Computed values

AgHg2InSeS3 in Cm was studied in hybrid DFT (HSE06) (remark: doubtful: it includes the strain energy of another functional's geometry), where its energy of mixing from AgHg2InS4 and AgHg2InSe4 in the Cm structure equals 3.320 meV/atom.